Simulation summary

We ran r²SCAN on the point defect Zr_Ti in hexagonal Ti3SiC2 in P63/mmc (the lowest of the inequivalent sites) (remark: not checked against measurements) and found that its solution energy (against bulk Zr and bulk Ti) is 0.37 eV.

When the (Zn_Ga–Sn_Ga) defect complex in monoclinic InGaZnO4 in P2/m (Ga and Zn ordered in rows, charge +1, spin 1/2, about C1 symmetry, nucleus: O with 1 Ga at 1.94 Å and 2 Zn at 2.06 to 2.11 Å, with the most spin) is calculated with HSE, the isotropic ¹⁷O hyperfine coupling a is -53.5 MHz, the axial ¹⁷O hyperfine coupling b (A∥ = a + 2b) is -120 MHz, the quadrupole coupling eQVzz/h of ¹⁷O is -12.2 MHz, the field-gradient asymmetry η is 0.23, the net spin on the atom (in its Voronoi cell) is 0.790 electrons and the net s spin on the atom (in its PAW sphere) is 0.012 electrons.

We ran HSE06 on r2SCAN geometries on an O atom (bonded to 3 In; 2.71 Å from the defect) at an O vacancy holding one H (charge +1; as H on metal; the missing O was bonded to 3 In; nearest metals In at 2.1 Å, In at 2.3 Å, In at 2.5 Å, Zn at 3.4 Å and In at 3.5 Å) in amorphous oxide with a metal composition of In:Ga:Zn = 5:1:6 (remark: such values missed their lab check; a learned potential made the glass) and found that its quadrupole coupling C_Q of ¹⁷O is 3.18 MHz.

When an O atom (neighbours In at 2.10 Å (which has 4 O), In at 2.14 Å (6 O), In at 2.17 Å (5 O), In at 2.52 Å (6 O); 2.51 Å from the defect) at an O vacancy with one H 3.3 Å away (charge 0; as H on metal; the missing O was bonded to 3 In; the metals nearest to the vacant site are In at 1.6 Å, In at 2.1 Å, In at 2.4 Å, In at 3.1 Å and In at 3.8 Å) in amorphous In2O3 is calculated with LAK on r2SCAN geometries (remark: not checked against measurements; a learned potential made the glass; this form is never the stable one in HSE06), the isotropic ¹⁷O hyperfine coupling is -64.9 MHz, the principal ¹⁷O hyperfine value (smallest in size) is -54.1 MHz, the principal ¹⁷O hyperfine value (middle in size) is -54.6 MHz and the principal ¹⁷O hyperfine value (largest in size) is -86.0 MHz.

We ran CCSD(T)//ωB97X-D3(BJ) on the gas-phase dissociation Mg(NEt2)(OH) → Mg(OH) + NEt2 (remark: not checked against measurements) and found that its bond dissociation energy at 0 K is 3.09 eV.

When the reaction Si-N + CH3OH → Si-OCH3 + H-N of one molecule with one Si-N bond in H-containing amorphous SiBCN (8 at.% H, simulated as Si28B24N54C8H10) (at one 1.75 Å bond picked as typical, with the attacked Si bonded to 4 N, and the leaving N to 3 Si at angles of 99° and 125° to the bond) is calculated with PBE0-D3(BJ) on r2SCAN+rVV10 geometries (remark: the same calculation in r2SCAN+rVV10 missed its lab check on reaction energies; the glass is a bond-switching model; other bonds change too; this glass's gap and easiest reactions may be those of defects; the attacked bond doesn't fully break), the reaction energy (from the free gas and the empty glass, negative if favourable) is 2.61 eV.

When the gas-phase dissociative ionization e⁻ + Sn(allyl)Me3 → SnMe3⁺ + allyl + 2 e⁻ is calculated with CCSD(T)//ωB97X-D3(BJ) (remark: not checked against measurements), the thermochemical threshold energy at 0 K is 8.79 eV.

We ran harmonic transition-state theory on r2SCAN+rVV10//rev-vdW-DF2 on the reaction Ru(C6H6)(chd)* → Ru(cyclo[CCHCHCHCHCH])(chd)* + H* on Al/Ru-terminated RuAl(110) (chd: 1,3-cyclohexadiene) (remark: the same calculation in rev-vdW-DF2 missed its lab check on barriers; the slab's lower magnetic state isn't used) and found that its log10 of the forward rate constant in s⁻¹ (200 °C) is 12.0, its log10 of the forward rate constant in s⁻¹ (300 °C) is 12.0, its log10 of the forward rate constant in s⁻¹ (400 °C) is 12.1 and its log10 of the reaction probability per collision from the gas (300 °C) is 0.0.

When an O atom (bonded to 2 In, 1 Ga and 1 Zn; 2.63 Å from the defect) at interstitial H (charge +1; as a hydroxyl; nearest metals Ga at 2.4 Å, In at 2.5 Å, In at 2.5 Å, Zn at 2.7 Å and Ga at 2.9 Å) in amorphous In-Ga-Zn oxide (In:Ga:Zn = 1:3:2) is calculated with HSE06 on r2SCAN geometries (remark: such values missed their lab check; a learned potential made the glass), the quadrupole coupling C_Q of ¹⁷O is -2.81 MHz.

When fluorite CoSi2 Σ5 (310)[001] symmetric tilt grain boundary with Ti replacing Co (1.12 solute atoms per nm²) is calculated with PBEsol + Landauer transport (remark: the same calculation in r2SCAN missed its lab check on pure metals' clean boundaries; a lower structure may exist; a lower, rearranged form isn't counted; may not be converged), the specific resistance added to the clean boundary's is 0.17 fΩ m², the specific resistance is 2.40 fΩ m², the mean electron reflection probability is 66.0 % and the Landauer conductance per area is 0.2750 ×10¹⁵ S/m².

When a vacuum-separated ZrO2 (210) slab containing 12 cation planes and constructed from the antipolar orthorhombic structure (space group Pbca) (indexed on a 10.1 × 5.3 × 5.1 Å cell, bare) is calculated with r2SCAN+rVV10 (remark: not checked against measurements), the surface energy (mean of both faces) is 1.87 J/m², the energy relative to the bulk monoclinic (P21/c) phase is 382.0 meV per cation, the energy of the crystal that it was cut from relative to the bulk monoclinic (P21/c) phase is 21.0 meV per cation and the magnitude of the difference between its faces' vacuum levels is 0.00 eV.

When an O atom (bonded to 2 In and 2 Zn; 3.09 Å from the defect) at an O vacancy (charge +2; the missing O was bonded to 1 In and 3 Zn; nearest metals Zn at 1.8 Å, In at 2.5 Å, Zn at 2.5 Å, Zn at 2.6 Å and In at 3.3 Å) in a-In-Zn-O (cation ratio In:Zn = 1:2) is calculated with HSE06 on r2SCAN geometries (remark: such values missed their lab check; a learned potential made the glass; includes a lasting rearrangement of the glass), the quadrupole coupling C_Q of ¹⁷O is 1.78 MHz.

We ran r2SCAN ΔSCF on HSE06+D3(BJ) geometries on an O atom (bonded to 3 Hf at 2.14 to 2.23 Å; 5.1 Å from the defect's centre; 2.8 Å into the amorphous HfO2 from the interface) at interstitial H (charge -1; 1.2 Å into the amorphous HfO2 from the interface) in a stack of a-HfO2 on monolayer WSe2 (remark: atoms' shifts narrowly missed their lab check; one small model of the interface) and found that its core-level O 1s binding-energy shift (relative to the same atom without the defect) is -0.23 eV.

We ran r2SCAN+rVV10 on the etch step *GaBr2 + Br2(g) → *GaBr2-Br + Br (on 1 P), where Br is shared with Ga (Br2 splitting its Br-Br bond; once the site has reacted with 2 Br2) on bare (110)-oriented GaP substrate (1.25 nm² cell) (remark: not checked against measurements) and found that its adsorption energy before reaction (negative if bound) is -0.89 eV and its reaction energy (from the separated reactants to the product) is -2.80 eV.

We ran PBEsol on HSE06 geometries on the point defect Ag_Al in sapphire (Al2O3) (charge 0, spin 1, about C3 symmetry, nucleus: Ag with 6 O at 2.04 to 2.13 Å, part of the defect and with the most spin) (remark: transition-metal guests' couplings missed their lab check; the orbital term is left out, and may be large) and found that its axial ¹⁰⁷Ag hyperfine coupling b (A∥ = a + 2b) is 1.39 MHz.

When the vapor-phase exchange reaction of MoF5 with SiH3N(CH3)2 yielding Mo(N(CH3)2)F4 and SiH3F is calculated with PBE0-D3(BJ)//ωB97X-D3(BJ) (ωB97X-V for some structures) (remark: not checked against measurements), the activation enthalpy at 298 K (from separated reactants, doublet path) is -57.2 kJ/mol.

We ran PBEsol ΔSCF on HSE06 geometries on a Zn atom (bonded to 1 H at 1.79 Å and 3 O at 1.90 to 1.98 Å; bonded to the added H; 1.4 Å into the amorphous In3GaZn2O8 from the interface) at an O vacancy with added 2 H (charge +2; 0.4 Å into the amorphous In3GaZn2O8 from the interface) in a stack of a-HfO2-coated a-In3GaZn2O8 (remark: atoms' shifts narrowly missed their lab check; one small model of the interface) and found that its core-level Zn 2p binding-energy shift (relative to the mean line inside the amorphous In3GaZn2O8 without the defect) is 0.76 eV, its initial-state part of the Zn 2p shift (relative to the mean line inside the amorphous In3GaZn2O8 without the defect) is 1.10 eV and its final-state (screening) part of the Zn 2p shift (relative to the mean line inside the amorphous In3GaZn2O8 without the defect) is -0.34 eV.

We ran harmonic transition-state theory on optB88-vdW//rev-vdW-DF2 on Rh(CO)2(a) → Rh(CO)(a) + CO(a) on the rhodium (100) surface (remark: the same calculation in rev-vdW-DF2 missed its lab check on barriers; an earlier saddle may be higher) and found that its log10 of the forward rate constant in s⁻¹ (200 °C) is 9.9, its log10 of the forward rate constant in s⁻¹ (300 °C) is 10.2, its log10 of the forward rate constant in s⁻¹ (400 °C) is 10.5 and its log10 of the backward rate constant in s⁻¹ (300 °C, per site at unit coverages) is 11.8.

When the N knock-on in hexagonal GaN in P63mc (wurtzite structure, bonded to 4 Ga, 192-atom cell at 0 K, kicked about 3° off the line of one of its bonds, away from that neighbour, 68° from pointing at a bonded neighbour, 107° from the c axis, on a line that passes 1.4 Å from the N atom 4.3 Å ahead, one trajectory after a recoil of 17.2 eV) is calculated with r²SCAN (remark: not checked against measurements), the energy stored in the relaxed damage is 8.15 eV.

When the aqueous cleavage of the Si-O bond of Si(OH)2-O in the ring Si(OH)2O(SiH2O)4 (a cluster model of SiO2) by H2PO4⁻ (3 further explicit waters, etchant at 1 mol/L, associative path) is calculated with LC-ωPBE-D3(BJ)/SMD//B3LYP-D4 (remark: this method missed its lab check), the Gibbs energy of the reactant complex relative to the separated reactants (25 °C) is 6.5 kJ/mol, the Gibbs energy of the first transition state relative to the separated reactants (Si-O forms, 25 °C) is 32.4 kJ/mol, the Gibbs energy of the intermediate relative to the separated reactants (adduct, 25 °C) is 21.8 kJ/mol, the Gibbs energy of the second transition state relative to the separated reactants (Si-O breaks and H transfer, 25 °C) is 44.0 kJ/mol and the Gibbs energy of the product complex relative to the separated reactants (25 °C) is -0.1 kJ/mol.

When S-site-doped 2H-MoS2 (P63/mmc) with an atomic ratio Ge/(S + Ge) of 2.08% (7.7×10²⁰ cm⁻³) (bulk layered crystal, periodic array of neutral dopants, at the undoped r2SCAN+rVV10 lattice, no spin-orbit coupling) is calculated with HSE06 on r2SCAN+rVV10 geometries (remark: not checked against measurements; one dopant per cell can't show mixed charge states), the number of free carriers per dopant in the host's bands is 0.00.

We ran optB88-vdW on rev-vdW-DF2 geometries on an ordered monolayer of the amine C12H27N (R-NH2 → RNH2*, R = dodecyl) on clean rutile SnO2(110) slab (3.11 molecules per nm², 2 per cell) (remark: this kind of calculation missed its lab check; sensitive to the slab's thickness; such changes were mostly too negative) and found that its change in work function on coating (the step in the vacuum level, with no band bending) is -2.45 eV.

When gaseous GeH2(SMe2) (name: (dimethyl sulfide)dihydridogermanium) is calculated with G0W0@ωB97X-D3(BJ)//ωB97X-D3(BJ), the binding energy of occupied level 7 (counted from the highest, with levels of like energy grouped) is 15.6 eV, the binding energy of occupied level 8 (counted from the highest, with levels of like energy grouped) is 16.2 eV and the binding energy of occupied level 9 (counted from the highest, with levels of like energy grouped) is 16.8 eV.

We ran HSE06 on r2SCAN+rVV10 geometries on PtSSe (S-Pt-Se upward) stacked on GaS in the AbbA CbA configuration (sites lettered from the bottom, anions in capitals, strained to a common lattice) (remark: not checked against measurements) and found that its valence band maximum relative to the vacuum above (at 0.23 of the way from Γ to K) is -5.713 eV, its share of the valence band maximum on layer 1 from the bottom is 47 %, its share of the valence band maximum on layer 2 from the bottom is 53 %, its conduction band minimum relative to the vacuum above (at 0.46 of the way from Γ to M) is -3.847 eV, its share of the conduction band minimum on layer 1 from the bottom is 3 % and its share of the conduction band minimum on layer 2 from the bottom is 97 %.

When the (C_i–B_C) defect complex in cubic C in Fd-3m (charge 0, spin 1/2, about Cs symmetry, nucleus: B with 5 C at 1.54 to 1.89 Å, part of the defect, 1.54 Å from the atom with the most spin) is calculated with DD-PBE0 on HSE06 geometries, the isotropic ¹¹B hyperfine coupling a is -15.4 MHz, the axial ¹¹B hyperfine coupling b (A∥ = a + 2b) is 2.08 MHz, the quadrupole coupling eQVzz/h of ¹¹B is 1.77 MHz and the net spin on the atom (in its Voronoi cell) is 0.009 electrons.

We ran HSE on the (V_As–N_As) defect complex in GaAs (net spin 0 μB at charge +3 and 1 μB at charge +2) (remark: one charge is never the lowest (negative U); such values missed their lab check) and found that its relaxation energy (charge +3, from the geometry of charge +2) is 0.48 eV, its Huang Rhys factor (charge +3, from the geometry of charge +2) is 37, its effective phonon energy (charge +3, along the +3/+2 configuration coordinate) is 12 meV, its relaxation energy (charge +2, from the geometry of charge +3) is 0.33 eV, its Huang Rhys factor (charge +2, from the geometry of charge +3) is 29 and its effective phonon energy (charge +2, along the +3/+2 configuration coordinate) is 11 meV.

We ran B2GP-PLYP-D3(BJ)//ωB97X-D3(BJ) on the gas-phase ion-pair formation e⁻ + La(OH)(OiPr)2 → La(OiPr)2⁺ + OH⁻ + e⁻ (remark: not checked against measurements) and found that its thermochemical threshold energy at 0 K is 8.04 eV.

We ran r²SCAN on an extra N atom in amorphous TaC (in one cell, at the most stable site, with nearby atoms Ta 1.92, Ta 2.05, Ta 2.06 Å away) (remark: a most stable site has a host atom moved to another place, and a lower one may have been missed; a learned potential made the glass) and found that its vibrational frequency of N in the fixed host (lowest of three modes) is 272 cm⁻¹, its vibrational frequency of N in the fixed host (middle of three modes) is 443 cm⁻¹ and its vibrational frequency of N in the fixed host (highest of three modes) is 767 cm⁻¹.

When Y,Nb-codoped polar orthorhombic HfO2 (Pca2₁) with 6.25% Y and 6.25% Nb on the cation sites ((001) film at -2% biaxial strain, one quasi-random Hf28Y2Nb2O64 cell, uniform polarization reversal with the polar and spacer layers swapping roles) is calculated with DFT-LDA (remark: the same calculation in r2SCAN+rVV10 missed its lab check; real films switch at far lower fields), the intrinsic coercive field from the path's steepest slope (forward) is 15.8 MV/cm and the intrinsic coercive field from the path's steepest slope (backward) is 17.3 MV/cm.

We ran ωB97X-D3(BJ) on the gas-phase ligand exchange ScCl3 + Si(CH3)3(N(CH3)2) → Sc(N(CH3)2)Cl2 + SiCl(CH3)3 and found that its Sc-Cl distance (reacting bond in the first reactant) is 2.27 Å, its Sc-Cl Mayer bond order (reacting bond in the first reactant) is 1.09, its Hirshfeld charge on the Sc in the first reactant is 0.70 e, its Si-N distance (reacting bond in the second reactant) is 1.74 Å, its Si-N Mayer bond order (reacting bond in the second reactant) is 1.07 and its Hirshfeld charge on the Si in the second reactant is 0.41 e.

When the reaction O-Zr(NEtMe)3* + H2S → O-Zr(NEtMe)2(SH)* + HNEtMe (co-reactant's ligand exchange; following O-H* + Zr(NEtMe)4 → O-Zr(NEtMe)3* + HNEtMe; the grafted Zr is bonded to one O and one OH of the surface) on α-cristobalite SiO2(101) with 4.9 single silanols per nm² (1.63 nm² cell) is calculated with r2SCAN+rVV10, the zero-point correction to the activation barrier (from an intermediate) is -0.03 eV, the zero-point correction to the transition-state energy (relative to the separated reactants) is -0.03 eV, the zero-point correction to the adsorption energy before reaction is 0.07 eV and the zero-point correction to the reaction energy (from the separated reactants to the separated products) is 0.16 eV.

When hexafluorobutadiene adsorbed on bare bixbyite Y2O3(111) (coverage 0.52 per nm², reacted: split into 2 × F (on Y) and C4F4 (on O and Y), 2 C-F bonds opened) is calculated with ωB97M-V//r2SCAN+rVV10 (remark: not checked against measurements; other products may be lower), the reactive adsorption energy from the gas (negative if exothermic) is -6.71 eV.